Crystal & Space group & Case & Method & Remark & Formation energy [eV per atom] & experiment \\
\hline
LuLiSn2 & P4/nmm & - & MS-PBEl & doubtful: it includes the strain energy of another functional's geometry & -0.45 & - \\
SrCu2SiS4 & P-42c & - & PET-OMat-S (machine-learned potential) & - & -0.76 & - \\
ordered Ge$_{0.625}$Si$_{0.375}$ & P-4m2 & - & WC & - & 0.02 & - \\
ordered BaMo$_{0.5}$W$_{0.5}$O$_3$ & Fm-3m & - & WC & doubtful: it includes the strain energy of another functional's geometry & -2.48 & - \\
GaSe (gallium monoselenide) & Fm-3m & - & DFT-PBEsol & - & -0.43 & GaSe (phase not stated): formation enthalpy = -0.8354 eV/atom \\
ordered TlLiSe$_{0.5}$Te$_{0.5}$ & P4mm & - & DFT (r2SCAN) & - & -0.83 & - \\
LuNaTe$_2$ & P3m1 & P3m1 order with 25% unlike pairs & DFT-PBEsol & - & -0.96 & - \\
SrIrIn2 & Cmcm & - & PET-MAD-S 1.6 (machine-learned potential) & - & -0.54 & - \\
In$_6$P$_4$SbAs & C222 & - & PET-OMAD-S (machine-learned potential) & - & -0.16 & - \\
Ga$_5$Co$_2$Ba & Immm & - & vdW-DF2 & doubtful: it includes the strain energy of another functional's geometry & -0.20 & - \\
LaScAl4 & Pmma & - & DFT-PBEsol & - & -0.46 & - \\
Sn$_5$S$_7$ & P-3m1 & - & r2SCAN+rVV10 & - & -0.48 & - \\